We ran r2SCAN meta-GGA on orthorhombic La2Pd3Si(110) surface [Pmm2] and found that its γ_surf is 0.99 J/m^2. We ran r2SCAN meta-GGA on orthorhombic Ca2Pt3Si5 [Ibam] and found that its net magnetic moment μ is 0.00 μB per atom. When monoclinic Mg2Si2Sb3P(111) surface [C2] is calculated with r2SCAN meta-GGA (remark: may be polar), the γ_surf is 0.71 J/m^2. When orthorhombic Lu3B5O12 [Pmna] is calculated with r2SCAN meta-GGA, the G-modulus is 124 GPa and the E is 310 GPa. We ran HSEsol on tetragonal Hg2CdTeSe2 [I-4m2] and found that its net magnetic moment μ is 0.00 μB per atom. We ran r2SCAN+rVV10 on orthorhombic Cu3GaTe4 [Pmn2_1] (remark: without scattering by electrons; metallic, and in good metals electrons carry most of the heat; the lattice part leaves out scattering by electrons, so may be too high) and found that its lattice thermal conductivity along the a axis at 300 K from the Boltzmann transport equation with r2SCAN is 8.32 W m⁻¹ K⁻¹, its lattice thermal cond. κ_latt ∥ b (T = 300 K, r2SCAN, Boltzmann eq.) is 8.68 W m⁻¹ K⁻¹, its r2SCAN BTE lattice thermal conductivity along c at 300 K is 11.77 W m⁻¹ K⁻¹, its mean κ_lat at 300 K with no phonon–isotope scattering (r2SCAN phonon BTE) is 9.77 W m⁻¹ K⁻¹ and its lattice thermal conductivity along the most conductive direction at 300 K (BTE, r2SCAN) is 11.77 W m⁻¹ K⁻¹. When monoclinic AgZnGaSe3 [Cm] is calculated with strained cells' stresses (r2SCAN), the AMSET input longitudinal modulus is 89 GPa. When monoclinic Zr6N5 [C2/m] is calculated with r2SCAN meta-GGA, the crystal density is 7.06 g/cc, the decomposition energy ΔE_d (compound minus competing phases) is 0 meV/atom, the atomization energy per atom is 7.08 eV atom⁻¹ and the D(E_F) is 0.38 per eV per atom. We ran r2SCAN+rVV10 on SrPb2SnTe4 [R-3m] and found that its G-modulus is 26 GPa and its E is 65 GPa. We ran r2SCAN+rVV10, from the optical spectrum on orthorhombic SmSnBi [Cmcm] and found that its Drude plasma frequency is 5.17 eV. We ran r2SCAN meta-GGA on monoclinic HgGa2Se3(100) surface [C2/m] and found that its γ_surf is 0.05 J/m^2. When Sc3ReO [C2/m] is calculated with r2SCAN meta-GGA, the a* minus b* in the CIE L*a*b* colour space is 1.0.